Calculated properties

r2SCAN run on CaB2C6 (Fmm2) finished: powder d = 357 pm/V, largest d with pump and harmonic polarised alike = 551 pm/V, Miller ratio = 0.469 pm/V
r2SCAN run on AlRhZrMg (F-43m) finished: powder d = 79.2 pm/V, largest d with pump and harmonic polarised alike = 108 pm/V, refractive index = 4.517, Miller ratio = 0.011 pm/V